First-principles data

Task: estimate the PBEsol result for diffusion of the Al self-interstitial along the coincidence interface of RuAl(110) with Ta-terminated WC-type TaN(0001) (6:10 surface unit cells, twist angle 24.7°, in-plane strain in TaN of 1.6% and -0.5%) (remark: the same calculation in r2SCAN missed its lab check; an idealized interface; the defect's lowest form includes an antisite, and might come apart; a path might leave an antisite behind).
Answer: migration barrier in the easiest direction minus the bulk's, plus the segregation energy -0.66 eV